DFT results

trigonal Cd<sub>4</sub>Mg<sub>2</sub>Se<sub>3</sub>Te<sub>3</sub> (No. 156), at 6 GPa / HSE06 hybrid DFT / theoretical minimum direct band gap: 1.632 eV
tetragonal NbP (No. 109), -1% biaxial strain in the (110) plane / DFT (PBEsol) / strain energy: 4.739 meV/atom / avg. in-plane stress (+ = tension): -4.759 GPa
rhombohedral ZnSiN<sub>2</sub> (No. 160) / DFT (PBEsol) (remark: without LO-TO splitting) / top zone-centre optical mode: 999 cm-1
monoclinic LuLaO<sub>3</sub> (No. 11), +1% biaxial strain in the (001) plane / DFT (PBEsol) / strain energy: 0.834 meV/atom / avg. in-plane stress (+ = tension): 1.087 GPa